Simulation summary

According to r2SCAN, hydrogen interstitial (H_i) in a-InGaZnO₄ quenched at a rate of 3 K/ps (one H–Ga bond (1.58 Å) and one H–Zn bond (2.00 Å), first O neighbour of H at 2.42 Å, defect in the -1 charge state) (remark: a learned potential made the glass; this method's wavenumbers just missed their lab check) has a highest harmonic wavenumber of H of 1870 cm⁻¹ and a H Bader charge of -0.42 e.